Simulation summary

PBEsol on HSE06 geometries run on AlN, pair made of a C-on-N substitution and an Y-on-Al substitution, charge 0, spin 1/2, about C3v symmetry, nucleus: Al with 3 N at 1.88 to 1.89 Å and 1 C at 1.94 Å, 1.94 Å from the atom with the most spin, mean of 3 alike (remark: the isotropic part lacks core polarization) finished: a_iso(²⁷Al) = -23.8 MHz, axial part b of the aluminum-27 hyperfine interaction (A∥ = A_iso + 2b) = 1.21 MHz
r2SCAN on HSE06 geometries run on α-Al2O3 in R-3c, Ga on Al's site next to Y on Al's site, charge +1, spin 1/2, about C1 symmetry, nucleus: Al with 6 O at 1.84 to 1.98 Å, 1.87 Å from the atom with the most spin (remark: the isotropic part lacks core polarization) finished: a_iso(²⁷Al) = -17.4 MHz, axial part b of the aluminum-27 hyperfine interaction (A∥ = A_iso + 2b) = 0.64 MHz